Crystal & Symmetry & System & Theory & Remark & Result \\
\hline
interstitial O atom in the vicinity of the a-Al$_2$O$_3$/a-In$_3$GaZn$_2$O$_8$ interface & - & 2.6 Å from interface 2 on the a-In$_3$GaZn$_2$O$_8$ side, q = +1: 1 O + 1 Zn neighbours, q = -2: 1 Ga + 1 In + 1 Zn neighbours & hybrid DFT (HSE06) & one site in one model & total spin magnetisation in charge state +1 1 μB; d(O–O), shortest bond of the O atom, q = +1 1.293 angstrom; IAO-based partial atomic charge on O at total charge +1 -0.29 e; maximum on-site spin moment from Hirshfeld partitioning, on O, charge state +1 0.50 μB \\
glassy ZnSnO$_3$ & - & reaction Sn-O + H2 → Sn-H + H-O of one molecule with one Sn-O bond, at one 1.96 Å bond picked for a low transition state, with the attacked Sn bonded to 5 O, and the leaving O to 2 Zn and 1 Sn at angles of 104° and 124° to the bond, at the transition state & r²SCAN+rVV10 & a learned potential made the glass; reducing the cations instead may be far more favourable; the attacked bond doesn't fully break; a higher saddle may lie on the way & partial-Hessian imaginary frequency (remaining host atoms fixed) 582 1/cm; Sn···O separation of the attacked centre and the leaving atom 2.05 angstrom; separation between the Sn under attack and the incoming molecule's attacking H 2.56 angstrom; distance d(H–H) between the molecule's attacking atom and the atom being transferred 1.06 angstrom; separation between the departing oxygen and the hydrogen being transferred 1.15 angstrom \\
β-Si$_3$N$_4$ (10$\bar{1}$0) surface without adsorbates & - & Hf atom (bonded to 4 Cl, and to 2 N of the surface) of intact adsorbed HfCl4, adsorbate coverage of 0.76 per nm² & r²SCAN ΔSCF on r²SCAN+rVV10 geometries & not checked against measurements; partly dissociated, with a bond stretched by over 18%; at best metastable, as a reacted form is lower; less sure, as electrons probably drifted into a level that the hole pulls down; less sure for a transition metal in a compound & Hf 4f7/2 core-level shift with respect to Hf bound to 4 Cl atoms in gaseous HfCl$_4$ -0.17 eV; core-hole screening part of the Hf 4f7/2 CLS relative to Hf coordinated to 4 Cl in an isolated HfCl$_4$ molecule -1.48 eV \\
amorphous InGaZnO_x (In/Ga/Zn molar ratio 3/1/1) & - & In atom (bonded to 6 O at 2.11 to 2.36 Å), melt-quench model no. 5, without defects & r²SCAN with semicore states & such values missed their lab check, which had only other elements; a learned potential made the glass; the sign means little, as η is near 1 & ¹¹⁵In quadrupolar coupling constant C_Q 171 MHz \\
Si$_3$N$_4$/GaN (polar faces) & - & Ga atom (bonded to 3 N at 1.92 to 1.93 Å; 2.0 Å from the defect's centre; 5.9 Å into the GaN from the interface at the Ga face (0001) of GaN) at an N vacancy (charge +1; 6.0 Å into the GaN from the interface at the N face (000-1) of GaN) in a stack & PBEsol ΔSCF on HSE06 geometries & atoms' shifts narrowly missed their lab check; one small model of the interface & ΔBE (Ga 2p, same atom, with defect minus without) 0.56 eV; ΔE$_B$^initial(Ga 2p) vs. the same atom without the defect 0.96 eV; final-state (screening) contribution to the Ga 2p binding energy shift relative to the same atom in the defect-free structure -0.40 eV \\
clean Mo(100) surface after addition of 10.1 F/nm² & - & recoil ejection of F from the surface, outermost surface F, 2-fold coordinated to Mo, kicked straight out along the normal, lateral cell area 0.79 nm², 0 K & r²SCAN molecular dynamics & not checked against measurements & estimated kinetic energy remaining in the outward motion of F once free of the surface, given a recoil of 5.968 eV 0.33 eV; estimated kinetic energy remaining in the outward motion of F once free of the surface, given a recoil of 7.941 eV 2.27 eV \\
ligand redistribution TiBr$_4$(g) + TiCl$_4$(g) → TiBr$_3$Cl(g) + TiBrCl$_3$(g) & - & - & ωB97M-V//ωB97X-D3(BJ) & - & κ$_{Eckart}$ (highest TS, 100 °C) 1; κ$_{Eckart}$ (highest TS, 200 °C) 1; κ$_{Eckart}$ (highest TS, 300 °C) 1; κ$_{Eckart}$ (highest TS, 400 °C) 1 \\
hexagonal TaB$_2$ & P6/mmm & migration of the molybdenum interstitial & PBEsol on r²SCAN geometries & not checked against measurements & activation energy for migration within the (001) plane 2.80 eV; upper bound on the barrier to 3D long-range migration, E$_m$ 2.90 eV; formation energy of the highest transition state for Mo migration, referenced to bulk Mo 12.41 eV; ΔE (true interstitial − most stable form, on a host atom's site) 1.97 eV; direct interstitial hopping barrier (no intermediate substitutional configuration) 0.82 eV \\
Cu & Fm$\bar{3}$m & ordered alloy with Hf substituting for 1 of 16 Cu atoms, neutral Cu$_{15}$Hf cell of space group Im-3m, uniaxial tension along [110], other stress components relaxed & DFT (PBEsol) & not checked against measurements; earlier instabilities weren't tested & ideal tensile strength σ$_{ideal}$ at the first Cauchy stress maximum 4.04 GPa; nominal tensile strain at the stress maximum 6.2 %; change in ideal tensile strength relative to the pure host -28.7 % \\
α-quartz SiO$_2$ & P3$_2$21 & complex formed by a boron dopant on a silicon site and a germanium dopant on a silicon site, overall spin moment 1 μB when the defect charge is 0, 0 μB when it is -1 & DD-r²SCAN & one vibration describes it poorly; such values missed their lab check & Huang–Rhys factor in charge state 0, starting from the geometry of charge state -1 55; accepting-mode phonon energy ħΩ for charge state 0, along the 0/-1 configuration coordinate 27 meV; Huang–Rhys factor in charge state -1, starting from the geometry of charge state 0 38; accepting-mode phonon energy ħΩ for charge state -1, along the 0/-1 configuration coordinate 62 meV; 0 K emission peak width (FWHM) for capture of a CBM electron by the 0 charge state 0.60 eV \\
a-InZnO (In:Zn = 1:2) & - & O atom (of those within 4 Å) whose 1s level changes most at an O vacancy holding one H (charge -1; with two electrons trapped on metals) & LAK on r²SCAN geometries & such values missed their lab check; a learned potential made the glass; most sites may ionize in a larger cell; some sites include a lasting rearrangement of the glass; most sites are probably less stable than at charge +1 & ¹⁷O C_Q magnitude (mean of the 6 sites with 1 In and 3 Zn neighbors) 2.41 MHz; size of the quadrupole coupling C_Q of ¹⁷O, mean over the 3 sites where it's bonded to 4 Zn 2.34 MHz \\
hydroxyl-covered (0001) face of alpha-Al$_2$O$_3$ with 15.3 bridged OH groups/nm² & - & band of the Al-O stretch of OH bonded to two Al and Hf (the higher in wavenumber of 2 such; one mode per cell) at the reacting site before the step O-H* + (O)2HfCl2* → (O)3HfCl* + HCl (earlier: HfCl4 binds at O-H and loses Cl as HCl, then the grafted group loses Cl as HCl to another O-H), in-plane cell area of 1.4 nm² & r²SCAN+rVV10 & - & average interatomic distance in the bonds that stretch 1.819 angstrom; interatomic force constant along the bond axis, from the Cartesian Hessian 10.7 eV/Å² \\
Al(CH$_3$)$_2$ adsorbed on Al-terminated RuAl(100) precovered with 2.5 (EtCp) per nm² & - & in-plane cell area 1.61 nm² & rev-vdW-DF2 & this method missed its lab check on clean surfaces; the layer rearranges into a higher form than its reference, and a lower one may exist; an adsorbed state may be short-lived; the search may have missed a lower arrangement of the layer; the clean surface's cell may differ in width & shift in adsorption energy vs. the clean surface (positive if weaker) 0.54 eV \\
clean Ti(0001) & - & ordered monolayer of the carboxylic acid C5H10O2 (R-COOH → RCOO* + ½ H2, R = butyl), 5.39 × 10¹⁴ molecules/cm², 2 per cell & optB88-vdW on rev-vdW-DF2 geometries & not checked against measurements; r2SCAN+rVV10's magnetism here may be an artefact; noisy by about 0.05 eV & bare-surface work function Φ$_0$ 4.58 eV \\
the aqueous cleavage of the Hf-O bond of Hf(OH)3-OTi(OH)3 (a cluster model of doped or mixed HfO2) by F⁻ & - & 3 further explicit waters, etchant at 1 mol/L, a path on which the metal first binds the new group & ωB97M-V/SMD//B3LYP-D4 & this method missed its lab check; includes the metal's uptake of water; the metal may hold too few waters; forms with a further bridge, which can be much lower, were left out & electronic energy change from the separated reactants to the first transition state (forming the Hf-F bond) -116.0 kJ/mol; electronic energy change from separated reactants to the intermediate in which the metal has gained a ligand other than water and the bond is still intact -169.3 kJ/mol; E$_{el}$(TS2, Hf–O cleavage) − E$_{el}$(separated reactants) -112.5 kJ/mol \\
interstitial H atom in the vicinity of the a-La$_2$O$_3$/a-HfO$_2$ interface & - & z = 0.1 Å into a-La$_2$O$_3$ (z = 0 at interface 1), nearest bonded atoms 1 O at q = +1, 1 Hf and 2 La at q = -1 & hybrid DFT (HSE06) & one site in one model & total spin magnetisation in charge state +1 0.00 μB; shortest bond distance from the H atom, to a neighbouring O, charge state +1 0.965 angstrom; IAO-based partial atomic charge on H at total charge +1 0.37 e \\
gas-phase proton-transfer reaction Ga(NH$_2$)F$_2$ + NH$_3$ → Ga(NH$_2$)$_2$F + HF & - & - & ωB97M-V//ωB97X-D3(BJ) & - & 298 K reaction enthalpy 42.6 kJ/mol; Gibbs free energy of reaction at 100 °C and 1 bar 39.7 kJ/mol; Gibbs free energy of reaction at 200 °C and 1 bar 38.7 kJ/mol; Gibbs free energy of reaction at 300 °C and 1 bar 37.5 kJ/mol; Gibbs free energy of reaction at 400 °C and 1 bar 36.1 kJ/mol \\
reaction Al(iPr-amd)Cl* → Al(iPr-amd)* + Cl* on Al/Cu-terminated θ-CuAl2(101) & - & iPr-amd: N,N'-diisopropylacetamidinate & rev-vdW-DF2 & this method missed its lab check & intrinsic activation energy of the surface step, from the adsorbed reactant 0.30 eV \\
H$_2$ adsorbate on the NiAl(110) slab with mixed Al–Ni termination and a pre-existing I adlayer of 7.5 atoms/nm² & - & in-plane cell area 0.94 nm² & optB88-vdW//rev-vdW-DF2 & the same calculation in rev-vdW-DF2 missed its lab check on clean surfaces & energy of adsorption (negative = exothermic) -0.07 eV; shift in adsorption energy vs. the clean surface (positive if weaker) -0.02 eV \\
2H-MoTe$_2$ (P63/mmc) with a substitutional I_Te density of 5.4×10²⁰ cm⁻³ (2.08% of the Te sublattice) & - & layered bulk crystal, periodic neutral dopants, pristine r2SCAN+rVV10 cell, no SOC & LAK on r²SCAN+rVV10 geometries & not checked against measurements & majority-spin energy shift due to doping of the lowest-lying state of the split conduction band bottom -0.114 eV; spectral weight (lowest level of the split CB edge, majority spin) 58 %; change in energy on doping of the second-lowest component of the split majority-spin conduction band edge 0.017 eV; second-lowest split CB-edge level spectral weight, majority spin 28 %; doping-induced shift of the third-lowest level into which the conduction band edge splits, majority spin 0.061 eV; w$_3$ of the split conduction band minimum (majority spin) 9 % \\
IrCl3 on O-precovered Ir(111) (9.7 O/nm²) & - & surface cell area 1.03 nm² & rev-vdW-DF2 & this method missed its lab check on clean surfaces; the layer rearranges into a higher form than its reference, and a lower one may exist; it may split as it lands; the search may have missed a lower arrangement of the layer & shift in adsorption energy vs. the clean surface (positive if weaker) 1.90 eV \\
reaction Hf(N(CH3)2)3Cp(NH)* → Hf(N(CH3)2)2Cp(NH)* + N(CH3)2* on Hf/N-terminated HfN(100) & - & - & harmonic transition-state theory on rev-vdW-DF2 & this method missed its lab check on barriers & log10(k$_f$/s⁻¹) at 200 °C 8.4; log10(k$_f$/s⁻¹) at 300 °C 9.3; log10(k$_f$/s⁻¹) at 400 °C 9.8; log10 of the reverse rate coefficient in s⁻¹ per surface site at 300 °C, for unit coverages of the reacting species 4.2 \\
4H-SiC & P63mc & Be on Si's site next to interstitial H, 4H polytype, charge 0, spin 1/2, on the quasi-cubic site of Si, about C1 symmetry, nucleus: C with 3 Si at 1.86 to 1.87 Å and 1 Be at 1.93 Å, with the most spin & r²SCAN on HSE06 geometries & in a test radical the isotropic part was over 25% off the all-electron value & isotropic ¹³C hyperfine coupling constant 32.1 MHz; ¹³C anisotropic hyperfine parameter b (A∥ = a + 2b) 21.3 MHz \\
amorphous InGaZnO_x (In/Ga/Zn molar ratio 5/1/3) & - & O atom (bonded to 3 In and 1 Zn; 2.99 Å from the defect) at an O vacancy (charge +2; the missing O was bonded to 2 In and 2 Zn; nearest metals In at 2.1 Å, Zn at 2.4 Å, In at 2.5 Å, Zn at 2.7 Å and Zn at 2.9 Å) & DFT (r2SCAN) & such values missed their lab check; a learned potential made the glass; includes a lasting rearrangement of the glass & ¹⁷O NMR quadrupolar coupling parameter C_Q -1.85 MHz; asymmetry parameter η of the electric field gradient tensor 0.51 \\
InGaZnO$_4$ (R3m) containing 1.4×10²¹ cm⁻³ of P_Zn defects (11.1% of Zn sites) & - & crystal with separate Ga and Zn layers, neutral dopants in a periodic supercell, undoped r2SCAN lattice parameters, C$_s$ site symmetry, without SOC & LAK on r²SCAN geometries & not checked against measurements; the host is distorted throughout the cell; another form is close in energy, and other methods may prefer it & electron–dopant coupling strength (RMS matrix element × cell volume, Δk = 0.73 Å⁻¹, 1.51 eV from the CB edge) 35 eV Å³ \\
dissociation of adsorbed Si$_2$H$_6$ into SiH$_3$SiH$_2$* and H* on Si-terminated TaSi$_2$(10$\bar{1}$2) bearing 7.9 CH$_3$ per nm² & - & in-plane cell area 1.53 nm² & harmonic transition-state theory on optB88-vdW//rev-vdW-DF2 & the same calculation in rev-vdW-DF2 missed its lab check on clean surfaces' barriers; the layer has a lower arrangement that the search missed; the layer rearranges into a higher form than its reference, and a lower one may exist; the barrier may be too low, as DFT didn't follow the whole path; any barrier to entering the layer is left out & log10(reaction probability per collision from the gas) at 300 °C, site blocking by the layer ignored -5.4 \\
ZnO & - & complex formed by a copper dopant on a zinc site and a magnesium dopant on a zinc site, charge 0, spin 1/2, about C1 symmetry, nucleus: Zn with 4 O at 1.96 to 1.99 Å, 3.17 Å from the atom with the most spin & PBEsol on HSE06 geometries & the isotropic part lacks core polarization & isotropic hyperfine coupling constant of ⁶⁷Zn -2.81 MHz; Zn-67 anisotropic HFCC A$_{dip}$ (A∥ = A$_{iso}$ + 2A_dip) -0.39 MHz \\
GaN & - & interstitial rhodium atom, defect charge of -1 & DFT (r2SCAN) & such values missed their lab check, which had only other elements & initial-state Ga 2p BE shift vs. pristine bulk (one atom, 2.2 Å from defect center) -0.12 eV; Ga 2p core-electron binding energy shift ΔCEBE referenced to defect-free bulk (initial-state model, mean of 2 atoms at a distance of 2.4 Å from the defect centre) -0.60 eV; Ga 2p core-electron binding energy shift ΔCEBE referenced to defect-free bulk (initial-state model, mean of 2 atoms at a distance of 2.5 Å from the defect centre) -0.69 eV; initial-state Ga 2p BE shift vs. pristine bulk (one atom, 2.9 Å from defect center) -0.47 eV; initial-state Ga 2p BE shift vs. pristine bulk (one atom, 3.6 Å from defect center) -0.61 eV; initial-state Ga 2p BE shift vs. pristine bulk (one atom, 3.7 Å from defect center) -0.59 eV \\
OH-terminated m-HfO$_2$($\bar{1}$11) (terminal OH: 2.3 nm⁻², bridging OH: 2.3 nm⁻²) & - & surface Hf atom (bonded to 6 O, and to F of the adsorbate; 1.5 Å below the adsorbate-free surface's top heavy atom) beside reacted SF4 (split into F3S (on O) and F (on Hf)), adsorbate coverage of 0.76 per nm² & HSE06 ΔSCF on r²SCAN+rVV10 geometries & its lab check passed, but had no case like this; its calibration, in a metal, may not carry over; other products may be lower; less sure for a transition metal in a compound & Hf 4f7/2 binding energy (referenced to the vacuum level of the adsorbate-free surface, calibrated to one measured line) 21.37 eV \\
a parallel bilayer of GaS in AbbA AbbA stacking & - & under a vertical pressure of 2 GPa, sites lettered from the bottom, anions in capitals & DFT-LDA & not checked against measurements & ΔH vs. AbbA BccB stacking (energy at zero pressure) 140.33 meV per unit cell; interlayer separation measured between the facing planes of atoms 3.394 angstrom \\
a-GaZnO (Ga:Zn = 5:1) & - & O atom (neighbours Ga at 1.83 Å (which has 4 O), Ga at 1.92 Å (5 O), Ga at 2.05 Å (5 O)), quenched, defect-free, sample ID 6, 1 eV broadening applied, energy calibrant: measured ZnO peak & LAK with a full core hole on r²SCAN geometries & such values missed their lab check; a learned potential made the glass & photon energy at which the O K-edge absorption cross section first reaches 0.25 Mb 532.72 eV; O K-edge absorption centroid position in the 528–548 eV window 538.85 eV; O K-edge XANES peak energy (peak 1 of 3) 534.4 eV; O K-edge absorption peak energy (2nd of 3 peaks) 540.3 eV; energy position of peak 3 of 3 in the O K-edge absorption spectrum 545.5 eV \\
aqueous reaction of water with the SiGe model cluster GeH(SiH$_3$)$_2$-OH that breaks the Ge–O bond & - & in neat water with 3 additional explicit waters, associative route & PBE0-D3(BJ)/SMD//B3LYP-D4 & this method missed its lab check; in ωB97M-V/SMD it lies below a neighboring minimum, so is no barrier from that side & ΔG(separated reactants → TS1) for Ge-O formation with 2 H transfers at 25 °C 96.3 kJ/mol; free energy of the second transition state (Ge–O bond breaking and 2 hydrogen transfers) with respect to the isolated reactants at 25 °C 95.7 kJ/mol \\